First-principles data

We ran HSE on BaLaNSe (Pca21) and found that its volume per atom is 30.3 Å³ per atom.
We ran HSE on BaHfPd2Sb2 (P-3m1) (remark: doubtful: it includes the strain energy of another functional's geometry) and found that its formation enthalpy is -1.05 eV/atom.
When GdFeGe2 (Cmcm) is calculated with HSE (remark: doubtful: it relaxed to a cell whose proportions differ from the given one's by over 8%), the formation enthalpy is -0.42 eV/atom.
When Fe3Pt2Pd3 (P-4m2) (+4.5% biaxial strain in the (001) plane, other dimensions held) is calculated with r²SCAN, the mean density of states in a window of roughly ±0.2 eV centred on EF is 0.701 states/eV per atom, the spin polarization P close to the Fermi level is -54.61 % and the largest on-site spin moment is 3.373 μB.
When TaTiSi3C5 (Cm) (+1% uniaxial strain along [001]) is calculated with r²SCAN, the a is 10.48 Å, the unit cell dimension b is 3.177 Å, the c lattice constant is 8.074 Å, the density ρ is 5.294 g/cm³, the mean nearest-neighbor separation is 1.922 Å and the shortest center-to-vertex distance in the Ta coordination polyhedron is 2.064 Å.
When Hf2ZrN2 (R3m) is calculated with HSE, the theoretical E_gap is 0.00 eV.
When LaLuAl2O6 (P-3m1) (pressurized to 15 GPa) is calculated with DD-RSH-CAM, the theoretical E_gap is 6.89 eV.
When Nb5MnPt4 (P4/mmm) is calculated with HISS, the theoretical E_gap is 0.00 eV.
When Cd2Zn3S3Se2 (R3m) (+2.4% [0001] uniaxial strain) is calculated with SevenNet-l3i5 (machine-learned potential), the volume per atom is 24.2 Å³ per atom.
We ran r²SCAN on HfAl12 (Fm-3m) and found that its theoretical E_gap is 0.00 eV.
We ran GGA-PBEsol on Ba4HgPb2 (R-3m) and found that its K0 is 23 GPa.
When Ga6AlInAs7Sb (Cm) (ε = -1.5% along [001], all other strain components zero) is calculated with LAK, the conduction-band effective mass is 0.10 m_0.